Computed values

## BiRhIrO₆ (P4₂nm)
DFT (r2SCAN) results
DOS at EF with SOC: 0.34 per eV per atom

## Sc₃PtSn₃ (C2/m)
DFT (r2SCAN) results
DOS at EF with SOC: 0.54 per eV per atom

## Ca₂Ni₄InSn₃ (P-4m2)
DFT (r2SCAN) results
DOS at EF with SOC: 0.59 per eV per atom

## BaMgAuGa₂ (Imm2)
DFT (r2SCAN) results
DOS at EF with SOC: 0.45 per eV per atom

## PtTeSe (P2₁/m)
r²SCAN+rVV10 results
DOS at EF with SOC: 0.32 per eV per atom

## RhPt₂Zn₈ (Immm)
DFT (r2SCAN) results
DOS at EF with SOC: 0.32 per eV per atom
binding energy per atom relative to free atoms (SOC included): 2.89 eV per atom

## ScMg2Pt9 (P4/mmm)
DFT (r2SCAN) results
DOS at EF with SOC: 0.80 per eV per atom
binding energy per atom relative to free atoms (SOC included): 5.24 eV per atom

## La₇SnCl₁₂ (R-3)
r²SCAN+rVV10 results
DOS at EF with SOC: 0.09 per eV per atom

## RbAgHfTeSeS (P2₁/m)
r²SCAN+rVV10 results
DOS at EF with SOC: 0.06 per eV per atom

## AuSn2S (R-3m)
DFT (r2SCAN) results
DOS at EF with SOC: 0.38 per eV per atom

## Y₄CoAu (P-1)
DFT (r2SCAN) results
DOS at EF with SOC: 0.71 per eV per atom

## FePt₂Ag (P4/mmm)
DFT (r2SCAN) results
DOS at EF with SOC: 0.38 per eV per atom

## Ba2MgSn3 (Cm)
DFT (r2SCAN) results
DOS at EF with SOC: 0.10 per eV per atom

## Y₂Pt₃GaSi₄ (P-4m2)
DFT (r2SCAN) results
DOS at EF with SOC: 0.29 per eV per atom

## BaAu₂InS₄ (I222)
r²SCAN+rVV10 results
DOS at EF with SOC: 0.33 per eV per atom

## Sc4Te3Se (Cmmm)
DFT (r2SCAN) results
DOS at EF with SOC: 0.62 per eV per atom